Calculated properties

r2SCAN+rVV10//rev-vdW-DF2 run on W(CO)₆(g) + 12 H₂(g) → W(s) + 3 C₂H₄(g) + 6 H₂O(g) (remark: this method missed its lab check, putting depositions too far uphill) finished: electronic reaction energy = -5.49 eV, reaction free energy with each gas at 1 bar (200 °C) = -1.73 eV, reaction free energy with each gas at 1 bar (300 °C) = -1.36 eV, reaction free energy with each gas at 1 bar (400 °C) = -0.95 eV
RPBE//rev-vdW-DF2 run on the reaction TiBr4(g) + 6 SiH2I2(g) → TiSi2(s) + 4 SiBrI3(g) + 6 H2(g) (remark: this method missed its lab check, putting depositions too far uphill) finished: electronic reaction energy = 0.98 eV, reaction free energy with each gas at 1 bar (200 °C) = -0.23 eV, reaction free energy with each gas at 1 bar (300 °C) = -0.44 eV, reaction free energy with each gas at 1 bar (400 °C) = -0.67 eV
r2SCAN+rVV10//rev-vdW-DF2 run on the reaction ZrCl4(g) + 4 SiH2Cl2(g) → ZrSi2(s) + 2 SiCl2(g) + 8 HCl(g) (remark: this method missed its lab check, putting depositions too far uphill) finished: electronic reaction energy = 10.22 eV, reaction free energy with each gas at 1 bar (200 °C) = 6.95 eV, reaction free energy with each gas at 1 bar (300 °C) = 6.31 eV, reaction free energy with each gas at 1 bar (400 °C) = 5.68 eV
rev-vdW-DF2 run on reaction Rh(EtCp)(chd)(g) + 69/2 O3(g) → Rh(s) + 13 CO2(g) + 69/2 O2(g) + 17/2 H2O(g), chd: 1,3-cyclohexadiene (remark: this method missed its lab check, putting depositions too far uphill) finished: electronic reaction energy = -116.89 eV, reaction free energy with each gas at 1 bar (200 °C) = -130.57 eV, reaction free energy with each gas at 1 bar (300 °C) = -133.55 eV, reaction free energy with each gas at 1 bar (400 °C) = -136.45 eV
optB88-vdW//rev-vdW-DF2 run on reaction MoH2Cp2(g) + 10 O2(g) → Mo(s) + 10 CO2(g) + 6 H2(g) (remark: this method missed its lab check, putting depositions too far uphill) finished: electronic reaction energy = -40.76 eV, reaction free energy with each gas at 1 bar (200 °C) = -44.01 eV, reaction free energy with each gas at 1 bar (300 °C) = -44.56 eV, reaction free energy with each gas at 1 bar (400 °C) = -45.13 eV
r2SCAN+rVV10//rev-vdW-DF2 run on reaction Ru(acac)3(g) → Ru(s) + 9/2 C2H4(g) + 6 CO(g) + 3/2 H2(g), acac: acetylacetonate (remark: this method missed its lab check, putting depositions too far uphill) finished: electronic reaction energy = 11.28 eV, reaction free energy with each gas at 1 bar (200 °C) = 2.01 eV, reaction free energy with each gas at 1 bar (300 °C) = 0.31 eV, reaction free energy with each gas at 1 bar (400 °C) = -1.37 eV
optB88-vdW//rev-vdW-DF2 run on the reaction Ir(C2H4)2(acac)(g) + 13/2 H2(g) → Ir(s) + 2 CO(g) + 7 CH4(g), acac: acetylacetonate (remark: this method missed its lab check, putting depositions too far uphill) finished: electronic reaction energy = -4.98 eV, reaction free energy with each gas at 1 bar (200 °C) = -5.87 eV, reaction free energy with each gas at 1 bar (300 °C) = -6.19 eV, reaction free energy with each gas at 1 bar (400 °C) = -6.48 eV
r2SCAN+rVV10//rev-vdW-DF2 run on reaction Co(acac)2(g) + 2 SiH4(g) → CoSi2(s) + 6/5 CH2CCCCH2(g) + 4 CO(g) + 43/5 H2(g), acac: acetylacetonate (remark: this method missed its lab check, putting depositions too far uphill) finished: electronic reaction energy = 10.44 eV, reaction free energy with each gas at 1 bar (200 °C) = 1.85 eV, reaction free energy with each gas at 1 bar (300 °C) = 0.37 eV, reaction free energy with each gas at 1 bar (400 °C) = -1.12 eV
rev-vdW-DF2 run on the reaction MoH2Cp2(g) + Si2H6(g) → MoSi2(s) + 2 CpH(g) + 3 H2(g) (remark: this method missed its lab check, putting depositions too far uphill) finished: electronic reaction energy = -1.71 eV, reaction free energy with each gas at 1 bar (200 °C) = -3.46 eV, reaction free energy with each gas at 1 bar (300 °C) = -3.81 eV, reaction free energy with each gas at 1 bar (400 °C) = -4.16 eV